First-principles data

cubic MnGe [P213], at 15 gigapascals / CHGNet 0.3.0 (machine-learned potential) / frequency of the lowest Γ-point optical mode (negative values denote imaginary frequencies) 101.0 cm-1